First-principles data

| Compound | System | Functional | Remark | Core-level I 3d5/2 binding energy (from the vacuum level of the adsorbate-free surface, calibrated to one measured line) [eV] |
|---|---|---|---|---|
| pristine β-Ga2O3(010) | I atom (bonded to Ga of the surface) of reacted SiH2I2 (split into SiH2 (on O) and 2 × I (on Ga)), coverage 0.73 per nm² | HSE06 ΔSCF on r2SCAN+rVV10 geometries | its lab check passed, but had no case like this; the surface is metastable, as it has a lower form; other products may be lower | 625.09 |
| Si(100)-(2×1), with one NH2 and one H on each dimer, and every NH2 on the same side of the row | I atom (bonded to Si; accepting an H bond from N) of intact adsorbed SiH2I2, coverage 0.85 per nm² | r2SCAN ΔSCF on r2SCAN+rVV10 geometries | its lab check passed, but had no case like this; at best metastable, as a reacted form is lower | 623.04 |
| pristine β-Si3N4(0001) | I atom (bonded to Si, and to Si of the surface; one of 2 alike) of intact adsorbed SiH2I2, coverage 0.67 per nm² | r2SCAN ΔSCF on r2SCAN+rVV10 geometries | its lab check passed, but had no case like this; the surface is metastable, as it has a lower form; at best metastable, as a reacted form is lower | 627.03 |
| fluorinated wurtzite ZnO(10-10) slab, 11.9 F per nm² | I atom (bonded to 2 Zn of the surface) of reacted SiH2I2 (split into FH2ISi (with F from the slab, with no bond to the surface) and I (on Zn)), coverage 0.75 per nm² | PBEsol ΔSCF on r2SCAN+rVV10 geometries | its lab check passed, but had no case like this; the surface is metastable, as it has a lower form; other products may be lower | 626.51 |
| clean GaAs(110) surface | I atom (in H2ISi; bonded to Si) of reacted SiH2I2 (split into H2ISi (on As) and I (on Ga)), coverage 0.74 per nm² | PBEsol ΔSCF on r2SCAN+rVV10 geometries | its lab check passed, but had no case like this; other products may be lower | 625.41 |
| hydroxylated monoclinic HfO2(-111) surface (2.3 terminal OH/nm², 2.3 bridging OH/nm²) | I atom (bonded to H, and to Hf of the surface) of intact adsorbed HI, coverage 0.76 per nm² | r2SCAN ΔSCF on r2SCAN+rVV10 geometries | its lab check passed, but had no case like this; at best metastable, as a reacted form is lower | 626.34 |